Calculated properties

With DFT (r2SCAN), we obtain for an O atom (bonded to 1 In, 1 Ga and 1 Zn at 1.83 to 2.14 Å) in a-InGaZnO4 (low density, 5.53 g/cc) (quenched structure 8, no defects) (remark: such values missed their lab check; a learned potential made the glass) a ¹⁷O quadrupole coupling C_Q (eQV_zz/h) of 5.33 MHz and a quadrupole asymmetry parameter η of 0.30.